TiMgB<sub>4</sub> (space group Pmmm); DFT (PBE) (remark: doubtful: it includes the strain energy of another functional's geometry); energy relative to the composition-weighted average of MgB<sub>2</sub> and TiB<sub>2</sub> in their P6/mmm forms: 62.28 meV atom⁻¹